DFT results

Compound, System, Theory, Remark, Result
MoClBr4 → MoClBr3 + Br (gas phase), -, r²SCAN-D4//ωB97X-D3(BJ), not checked against measurements, dissociation energy at 0 K 1.43 eV
m-ZrO2, "Al incorporated on the Zr sublattice, charge +1, spin 1, about C1 symmetry, nucleus: O with 1 Al at 2.00 Å and 3 Zr at 2.13 to 2.36 Å, 2.89 Å from the atom with the most spin", r²SCAN on HSE06 geometries, "a lower, rearranged state exists", ¹⁷O quadrupolar coupling constant C_Q -1.31 MHz; integrated spin magnetization in the atom's Voronoi volume 0.054 electrons
bare Mo(110) slab, "MoCl5 adsorbed on a full inhibitor layer of hexanethiol (bound by HexSH → C6H13* + S* + ½ H2; 2.6 per nm²), less one molecule per cell,, 1.54 nm² periodic slab model", transition-state theory on rev-vdW-DF2//r²SCAN+rVV10, not checked against measurements; its electronic state is in doubt; with estimated vibrations, Arrhenius activation energy for molecular desorption (400 °C) 5.77 eV; log10 k_des (k_des in s⁻¹) for desorption of the intact molecule at 250 °C -37.5; log10 k_des (k_des in s⁻¹) for desorption of the intact molecule at 400 °C -25.1; log10 k_des (k_des in s⁻¹) for desorption of the intact molecule at 550 °C -17.3
Si–Ge bond oxidation by peracetic acid in water (SiH2(OH)–Ge(GeH3)3 cluster model of SiGe), "1 M etchant, +3 explicit H2O, multi-step oxidation", ωB97M-V/C-PCM//B3LYP-D4, this method missed its lab check, "reactant-complex free energy at 25 °C, referenced to the free reactants 29.9 kJ mol⁻¹; Gibbs free energy of the first intermediate (adduct) relative to the separated reactants at 25 °C 90.6 kJ mol⁻¹; relative free energy at 25 °C of the adduct formed as the second intermediate, with the sum of the isolated reactants set to zero 46.7 kJ mol⁻¹; Gibbs energy of the third transition state relative to the separated reactants (Si-O forms, Ge-O forms, Si-Ge breaks and O-O breaks, 25 °C) 88.9 kJ/mol; ΔG of the product complex vs. separated reactants (25 °C) -420.4 kJ mol⁻¹"
one Ru adatom on pristine θ-TaN(0001) with Ta termination, -, RPBE, the same calculation in r2SCAN+rVV10 missed its lab check on barriers, adatom migration barrier for hopping in the most favourable direction 0.394 eV
cubic TiBr4, -, rev-vdW-DF2, -, energy above this structure for a polymorph in space group P21/c 0.000 eV atom⁻¹
glassy Y2O3, "reaction Y-O + HF → Y-F + H-O of one molecule with one Y-O bond, at one 2.19 Å bond picked as typical, with the attacked Y bonded to 6 O, and the leaving O to 4 Y at angles of 107°, 110° and 133° to the bond, in the product", r²SCAN+rVV10, a learned potential made the glass; other bonds change too; the molecule falls apart with no barrier; the attacked bond doesn't fully break, atoms-in-molecules (AIM) charge on the Y undergoing attack 2.18 e; leaving O Bader charge -1.42 e; Bader charge on the F atom of the molecule -0.85 e; q_Bader(transferred H) 0.61 e
non-crystalline InGaZnO4, "11 non-hydroxyl O atoms (those within 4 Å of the defect) at interstitial H (charge +1; as a hydroxyl; nearest metals Ga at 2.4 Å, Zn at 2.6 Å, Ga at 2.6 Å, Ga at 3.1 Å and Zn at 3.1 Å)", r²SCAN, "not checked against measurements; a learned potential made the glass; without the cell's charged background, about 0.2 eV higher per unit of positive charge", "mean O 1s binding energy shift in the initial-state approximation, relative to the same atoms without the defect 0.16 eV"